{"compound": "a-InGaZnO4 with 6.9 surface OH sites per nm²", "system": "band of the rock of CH3 bonded to C (the highest in wavenumber of 4 such; one mode per cell) at the reacting site before the step O-AlMe(OiPr)* + H2O → O-Al(OH)(OiPr)* + CH4 (earlier: AlMe2(OiPr) monomer binds at O-H and loses Me as CH4), 1.2 nm² surface cell", "method": "rev-vdW-DF2", "remark": "not checked against measurements; one small patch, and a learned potential made the glass", "out-of-plane IR intensity per cell [km/mol]": 0.0}
{"compound": "Si(110) with adsorbed H covering the rest of the surface", "system": "band of the Ge-Cl stretch of Cl bonded to Ge (one mode per cell) at the reacting site before the step Cl* + H* → HCl(g) (at two top atoms that face each other across a trough (Ge-Cl and Ge-H)), 1.3 nm² surface cell", "method": "r2SCAN+rVV10", "remark": "not checked against measurements", "out-of-plane IR intensity per cell [km/mol]": 11}
{"compound": "bare α-quartz SiO2(0001), closed by siloxane bridges", "system": "band of the umbrella of CH3 bonded to Si (3 modes per cell) at the reacting site after the step SiMe3(NMe2) → SiMe3* + NMe2*, 1.4 nm² surface cell", "method": "rev-vdW-DF2", "remark": "not checked against measurements; the product may have lower forms", "out-of-plane IR intensity per cell [km/mol]": 15}
{"compound": "clean Mo(110)", "system": "band of the C-H stretch of CH2 bonded to two Mo and O (the lower in wavenumber of 2 such; one mode per cell) at the reacting site after the step OMe* → H2C=O* + H* (earlier: OMe is adsorbed alone), 1.1 nm² surface cell", "method": "rev-vdW-DF2", "remark": "not checked against measurements; the product may have lower forms", "out-of-plane IR intensity per cell [km/mol]": 0.1}
{"compound": "β-Si3N4(0001) functionalized with NH2 at 6.0/nm² and NH at 6.0/nm²", "system": "band of the N-H stretch of hydrogen-bonded NH bonded to two Si (one mode per cell) at the reacting site after the step N-H* + SiPh(OMe)3 → N-SiPh(OMe)2* + MeOH, 1.5 nm² surface cell", "method": "GGA-PBEsol", "remark": "not checked against measurements; the product may have lower forms", "out-of-plane IR intensity per cell [km/mol]": 91}
{"compound": "bare Cu(111)", "system": "band of the antisymmetric C-H stretch of CH3 bonded to Si (6 modes per cell) at the reacting site after the step SiMe3(NMe2) → SiMe3* + NMe2*, 0.9 nm² cell", "method": "GGA-PBEsol", "remark": "not checked against measurements; the product may have lower forms", "out-of-plane IR intensity per cell [km/mol]": 13}
{"compound": "hydroxylated α-Al2O3(0001), with 15.3 bridging OH per nm²", "system": "band of the Al-O stretch of OH bonded to two Al (one mode per cell) at the reacting site after the step O-H* + SiMe3Cl → O-SiMe3* + HCl, 1.4 nm² cell", "method": "GGA-PBEsol", "remark": "not checked against measurements; the product may have lower forms; less sure, as it couples to atoms that were held; rough, from few k-points", "infrared intensity per cell, sum of the two in-plane polarizations [km/mol]": 270}
{"compound": "a-HfO2 with 6.7 surface OH sites per nm²", "system": "band of the O-H stretch of hydrogen-bonded OH bonded to two Hf (one mode per cell) at the reacting site after the step O-H* + SiMe3(NMe2) → O-SiMe3* + HNMe2, 1.2 nm² surface cell", "method": "GGA-PBEsol", "remark": "not checked against measurements; one small patch, and a learned potential made the glass; the product may have lower forms", "out-of-plane IR intensity per cell [km/mol]": 9.8}